crystal & functional & remark & result & expt. \\
\hline
trigonal La$_2$O$_2$Se (01$\bar{1}$1)/tetragonal CuGaS$_2$ (101) & r2SCAN+rVV10 with HSE06 band edges & - & valence band offset E$_v$(La$_2$O$_2$Se) − E$_v$(CuGaS$_2$) -0.0167 eV; conduction band offset E$_c$(La$_2$O$_2$Se) − E$_c$(CuGaS$_2$) 1.06 eV & - \\
C2/m Y2Si2O7(110) on P4mm BaTiO3(100) & r2SCAN+rVV10 with HSE06 band edges & - & valence band offset E$_v$(Y$_2$Si$_2$O$_7$) − E$_v$(BaTiO$_3$) -0.882 eV; conduction band offset E$_c$(Y$_2$Si$_2$O$_7$) − E$_c$(BaTiO$_3$) 2.45 eV & - \\
orthorhombic SrCaSi (100)/orthorhombic SrN$_6$ (113) & r2SCAN+rVV10 with HSE06 band edges & - & valence band offset E$_v$(SrCaSi) − E$_v$(SrN$_6$) 4.51 eV; conduction band offset E$_c$(SrCaSi) − E$_c$(SrN$_6$) 0.433 eV & - \\
trirutile ZnSb$_2$O$_6$ (100)/TiO$_2$ (100) [P4$_2$/mnm] & r2SCAN+rVV10 with HSE06 band edges & - & valence band offset E$_v$(ZnSb$_2$O$_6$) − E$_v$(TiO$_2$) -0.604 eV; conduction band offset E$_c$(ZnSb$_2$O$_6$) − E$_c$(TiO$_2$) -1.17 eV & - \\
cubic ZnSe (110)/cubic Si (110) & r2SCAN+rVV10 with HSE06 band edges & - & valence band offset E$_v$(ZnSe) − E$_v$(Si) -0.966 eV; conduction band offset E$_c$(ZnSe) − E$_c$(Si) 0.259 eV & the interface of Si with ZnSe: valence band offset 1.25 eV (in size, amorphous Si on cleaved ZnSe, photoemission), conduction band offset 0.22 eV (in size, amorphous Si on cleaved ZnSe, photoemission) \\
Fm-3m K2Te(111) on Fm-3m Tl2PtCl6(111) & r2SCAN+rVV10 with HSE06 band edges & - & valence band offset E$_v$(K$_2$Te) − E$_v$(Tl$_2$PtCl$_6$) 1.74 eV; conduction band offset E$_c$(K$_2$Te) − E$_c$(Tl$_2$PtCl$_6$) 1.97 eV & - \\
cubic BaTe (100)/tetragonal AgTcO$_4$ (101) & r2SCAN+rVV10 with HSE06 band edges & - & valence band offset E$_v$(BaTe) − E$_v$(AgTcO$_4$) 2.11 eV; conduction band offset E$_c$(BaTe) − E$_c$(AgTcO$_4$) 1.64 eV & - \\
P-6m2 GaSe(0001) on Fm-3m CeO2(111) & r2SCAN+rVV10 with HSE06 band edges & - & valence band offset E$_v$(GaSe) − E$_v$(CeO$_2$) 1.31 eV; conduction band offset E$_c$(GaSe) − E$_c$(CeO$_2$) -0.386 eV & - \\
P4/nmm LaSF(001) on P42/nmc HgI2(001) & r2SCAN+rVV10 with HSE06 band edges & - & valence band offset E$_v$(LaSF) − E$_v$(HgI$_2$) -0.465 eV; conduction band offset E$_c$(LaSF) − E$_c$(HgI$_2$) 0.119 eV & - \\
orthorhombic FeP$_2$ (101)/cubic Ge (100) & r2SCAN+rVV10 with HSE06 band edges & - & valence band offset E$_v$(FeP$_2$) − E$_v$(Ge) -1.16 eV; conduction band offset E$_c$(FeP$_2$) − E$_c$(Ge) -0.219 eV & - \\
rhombohedral RbHoSe$_2$ (10$\bar{1}$4)/cubic Cu$_3$VS$_4$ (110) & r2SCAN+rVV10 with HSE06 band edges & 4f levels left out & valence band offset E$_v$(RbHoSe$_2$) − E$_v$(Cu$_3$VS$_4$) -0.273 eV; conduction band offset E$_c$(RbHoSe$_2$) − E$_c$(Cu$_3$VS$_4$) 0.289 eV & - \\
tetragonal Ba$_2$CaWO$_6$ (112)/cubic BAs (110) & r2SCAN+rVV10 with HSE06 band edges & - & valence band offset E$_v$(Ba$_2$CaWO$_6$) − E$_v$(BAs) -3.79 eV; conduction band offset E$_c$(Ba$_2$CaWO$_6$) − E$_c$(BAs) -1.30 eV & - \\
orthorhombic MoO$_3$ (100)/β-Zr$_2$N$_2$S (0001) & r2SCAN+rVV10 with HSE06 band edges & - & valence band offset E$_v$(MoO$_3$) − E$_v$(Zr$_2$N$_2$S) -2.35 eV; conduction band offset E$_c$(MoO$_3$) − E$_c$(Zr$_2$N$_2$S) -0.578 eV & - \\
Fm-3m CaF2(110) on C2/c Y2SiO5(20-1) & r2SCAN+rVV10 with HSE06 band edges & - & valence band offset E$_v$(CaF$_2$) − E$_v$(Y$_2$SiO$_5$) -2.88 eV; conduction band offset E$_c$(CaF$_2$) − E$_c$(Y$_2$SiO$_5$) 0.0516 eV & - \\
trigonal SiO$_2$ (01$\bar{1}$1)/hexagonal BeO (11$\bar{2}$0) & r2SCAN+rVV10 with HSE06 band edges & - & valence band offset E$_v$(SiO$_2$) − E$_v$(BeO) 0.832 eV; conduction band offset E$_c$(SiO$_2$) − E$_c$(BeO) -0.898 eV & - \\
cubic LaP (100)/cubic RbCl (100) & r2SCAN+rVV10 with HSE06 band edges & - & valence band offset E$_v$(LaP) − E$_v$(RbCl) 3.99 eV; conduction band offset E$_c$(LaP) − E$_c$(RbCl) -2.23 eV & - \\
scheelite-type CaZnF$_4$ (112)/zircon-type YVO$_4$ (100) & r2SCAN+rVV10 with HSE06 band edges & - & valence band offset E$_v$(CaZnF$_4$) − E$_v$(YVO$_4$) -2.12 eV; conduction band offset E$_c$(CaZnF$_4$) − E$_c$(YVO$_4$) 1.25 eV & - \\
InSe (0001) [P$\bar{6}$m2]/orthorhombic BaSiO$_3$ (001) & r2SCAN+rVV10 with HSE06 band edges & - & valence band offset E$_v$(InSe) − E$_v$(BaSiO$_3$) 1.11 eV; conduction band offset E$_c$(InSe) − E$_c$(BaSiO$_3$) -4.25 eV & - \\
tetragonal ZnP$_2$ (001)/cubic Ar (100) & r2SCAN+rVV10 with HSE06 band edges & - & valence band offset E$_v$(ZnP$_2$) − E$_v$(Ar) 5.62 eV; conduction band offset E$_c$(ZnP$_2$) − E$_c$(Ar) -2.66 eV & - \\
Fd-3m Ge(111) on P42/nmc HfO2(100), fit 3 & r2SCAN+rVV10 with HSE06 band edges & - & valence band offset E$_v$(Ge) − E$_v$(HfO$_2$) 3.98 eV; conduction band offset E$_c$(Ge) − E$_c$(HfO$_2$) -1.65 eV & the interface of Ge with HfO2: valence band offset 3 eV (Ge's edge is the higher, film, oxide grown by MOCVD, internal photoemission), conduction band offset 2 eV (HfO2's edge is the higher, MOCVD film, internal photoemission) \\
trigonal Si$_3$N$_4$ (10$\bar{1}$0)/orthorhombic RuSb$_2$ (110) & r2SCAN+rVV10 with HSE06 band edges & - & valence band offset E$_v$(Si$_3$N$_4$) − E$_v$(RuSb$_2$) -1.28 eV; conduction band offset E$_c$(Si$_3$N$_4$) − E$_c$(RuSb$_2$) 4.34 eV & - \\
tetragonal HfO$_2$ (001)/orthorhombic Si$_2$N$_2$O (110) & r2SCAN+rVV10 with HSE06 band edges & - & valence band offset E$_v$(HfO$_2$) − E$_v$(Si$_2$N$_2$O) -1.31 eV; conduction band offset E$_c$(HfO$_2$) − E$_c$(Si$_2$N$_2$O) -1.66 eV & - \\
Pmna PdP2O6(210) on P4mm BaTiO3(100) & r2SCAN+rVV10 with HSE06 band edges & - & valence band offset E$_v$(PdP$_2$O$_6$) − E$_v$(BaTiO$_3$) -0.873 eV; conduction band offset E$_c$(PdP$_2$O$_6$) − E$_c$(BaTiO$_3$) -0.205 eV & - \\
monoclinic Ba$_3$As$_{14}$ (010)/orthorhombic MgGeN$_2$ (100) & r2SCAN+rVV10 with HSE06 band edges & - & valence band offset E$_v$(Ba$_3$As$_{14}$) − E$_v$(MgGeN$_2$) 1.46 eV; conduction band offset E$_c$(Ba$_3$As$_{14}$) − E$_c$(MgGeN$_2$) -0.952 eV & - \\